Task: estimate the PBEsol on HSE06 geometries result for the Cl(O) defect in monoclinic ZrO2 (charge +2, spin 1/2, on the O site with 3 Zr at a mean 2.09 Å, about C1 symmetry, nucleus: Zr with 6 O at 2.02 to 2.33 Å and 1 Cl at 2.45 Å, 2.33 Å from the atom with the most spin) (remark: this charge is never the stable one; the sign means little, as η is near 1).
Answer: C_Q(⁹¹Zr) 28.2 MHz